Compound, Space group, Theory, Shear modulus (Hill average) [GPa], Young's modulus (Hill average) [GPa], Elastic constant C11 [GPa], Elastic constant C12 [GPa], Elastic constant C13 [GPa], Elastic constant C33 [GPa]
Sr2PbSnO6, P4/mmm, SevenNet-l3i5 (machine-learned potential), 52.49, 137.3, 233.8, 62.01, 61.88, 234.5